{"compound": "Sn3Cd2S5", "space_group": "C2/m", "method": "PET-MAD-S 1.6+D3(BJ) (machine-learned potential)", "maximum phonon frequency at Γ (simulation cell) [cm-1]": 235.6}